Simulation summary

## Pd₄Cu₃Ga₂(101̄0) in P3̄m1, 7.2 Å slab
PBEsol results
surface energy γ: 1.74 J m-2

## HfTa5W6 in Immm, (001) surface, 6.8 Å film
HSE06 results
remark: doubtful: it includes the strain energy of another functional's geometry
surface energy γ: 3.25 J m-2